Calculated properties

Q: What does HSE06 give for orthorhombic YInO3(001) surface (5.5 Å thick film)?
A: The electron affinity is 3.39 eV.

Task: estimate the r²SCAN result for the (110) surface of Zn2SeTe in I-42d (10.4 Å film).
Answer: electron affinity 3.44 eV

Task: estimate the r²SCAN result for Zn5STe4(100) surface in Imm2, no. 44 (8.4 Å thick film).
Answer: electron affinity 3.20 eV

Q: What does HISS give for the (010) surface of beryllium zinc telluride BeZnTe2 in Cm, no. 8 (10.3 Å thick film)?
A: The electron affinity is 3.24 eV.